formula  symmetry  system  functional  mean distance to the nearest neighbour [Å]  distance between the film's outermost nuclei [Å]  shortest distance between two atoms [Å]
zinc-blende AlP(110)  F-43m, #216  15.6 Å slab  PBE  2.366  14.01  2.334